r2SCAN-D4//PBE0-D3(BJ) gives gaseous NiHF an energy of the broken-symmetry singlet relative to the triplet of 57.4 kJ/mol. PBE0-D3(BJ) gives gaseous IrF (remark: spin-orbit coupling is treated only roughly) an energy of the broken-symmetry singlet relative to the triplet of 28.7 kJ/mol. ωB97M(2)//PBE0-D3(BJ) predicts that gaseous [MoF5]2 (remark: a ground state's spin is unsure) has an energy of the broken-symmetry singlet relative to the triplet of 0.4 kJ/mol. PBE0-D3(BJ) predicts that gaseous VF3 has an energy of the broken-symmetry singlet relative to the triplet of 33.6 kJ/mol. r2SCAN-D4//PBE0-D3(BJ) predicts that gaseous ZrBr2 (remark: a ground state's spin is unsure) has an energy of the broken-symmetry singlet relative to the triplet of 16.7 kJ/mol. PBE0-D3(BJ) gives gaseous NiO an energy of the broken-symmetry singlet relative to the triplet of 40.7 kJ/mol. r2SCAN-D4//PBE0-D3(BJ) predicts that gaseous [MoBr5]2 (remark: a ground state's spin is unsure) has an energy of the broken-symmetry singlet relative to the triplet of 0.7 kJ/mol. ωB97M(2)//PBE0-D3(BJ) gives gaseous NiCp2 an energy of the broken-symmetry singlet relative to the triplet of 24.5 kJ/mol.